Calculations on the hafnium tungsten nickel silicide HfWNiSi3 (Pm, no. 6) with PBEsol+DMFT yield a calculated E_gap of 0.0 eV.